Computed values

r²SCAN on HSE06 geometries gives Se at the O position in m-hafnium dioxide (charge +1, spin 1/2, on the O site with 3 Hf at a mean 2.08 Å, about C1 symmetry, nucleus: O with 4 Hf at 2.17 to 2.27 Å, 2.81 Å from the atom with the most spin) (remark: this charge is never the stable one) an eQV_zz/h at the ¹⁷O nucleus of -0.60 MHz and a ∫(ρ↑ − ρ↓) dV over the atom's Voronoi cell of 0.067 electrons.